At the r2SCAN+rVV10 level, Ru4S3OCl4 (No. 156) (remark: doubtful) shows a bulk modulus of 45 GPa. According to DFT-PBEsol, WMoAgLaO8 (No. 82) has a bulk modulus of 80 GPa. According to r2SCAN+D3(BJ), ZnSn3O4 (No. 38) (ε_biax = -1% in the (001) plane) has a lowest optical phonon at the zone centre (negative if imaginary) of 77.74 cm⁻¹. At the DFT-r2SCAN level, H-phase AlTi2N (-2% strain applied along the [1-100] axis) shows a density of states within about 0.2 eV of the Fermi level of 0.450 states/eV per atom, an energy relative to the unstrained cell of 5.112 meV/atom and a uniaxial stress, positive in tension of -6.340 GPa.